Calculated properties

## AlLaO3 (P-1, no. 2)
r²SCAN results
formation energy per atom: -3.48 eV/atom
lab value: La2Al2O6 (R-3c): formation enthalpy -3588 kJ/mol (298 K)